We ran r2SCAN on KRbCu₂C₄ [P4/mmm] (2 + 2 superlattice) and found that its volume per atom is 23.7 Å3/atom.